Formula & Space group & System & Theory & m$_h$* (harmonic average over directions) [m_e] & E$_{strained}$ − E$_{unstrained}$ [meV/atom] & Uniaxial normal stress (compression negative) [GPa] \\
\hline
HfSe$_{12}$Zr$_3$ & Cm, No. 8 & [010] axis strained uniaxially by +3% & r²SCAN+D3(BJ) & 0.676 & 8.009 & 3.515 \\